First-principles data

Calculations on an isolated pair of neutral C and Cu atoms (lowest electronic state found, head-on collision, by centre-of-mass energy) with scalar-relativistic Hartree-Fock (remark: not checked against measurements) yield a r_min(E = 1000 eV) of 0.3471 Å and a r_min(E = 3000 eV) of 0.2143 Å.

With harmonic transition-state theory on RPBE//rev-vdW-DF2, we obtain for the reaction Ni(CH2CHCH2)(Cp)* + H* → Ni(CH2CHCH2)* + CpH* on Ni/Si-terminated NiSi(111) (remark: the path may rise further; the barrier may be far too high, as the path may not begin at the reactant's lowest pose; only an estimate, as no saddle converged) a base-10 logarithm of the per-site forward rate constant in s⁻¹ at 200 °C and unit coverages of -4.2, a base-10 logarithm of the per-site forward rate constant in s⁻¹ at 300 °C and unit coverages of -1.2, a base-10 logarithm of the per-site forward rate constant in s⁻¹ at 400 °C and unit coverages of 0.9 and a log10 of the site-normalized backward rate constant in s⁻¹ at unit coverages, 300 °C of -13.5.

With ωB97M-V//ωB97X-D3(BJ), we obtain for NbOBr2⁺ → Br⁺ + NbOBr in the gas phase (remark: not checked against measurements) a D(0 K) of 7.17 eV.

With HSE06-D3(BJ)//r²SCAN+rVV10, we obtain for the reaction Al* + 3 F* + 3 C2H6(g) → Al vacancy + Al(C2H5)3(g) + 3 HF(g) at a top Al atom (originally bonded to 5 F) on five-coordinate site of α-AlF3(01-12) (surface area of 1.92 nm² per cell) (remark: r2SCAN+rVV10 missed its lab check on which materials etch) an overall energy of reaction per atom etched of 11.10 eV.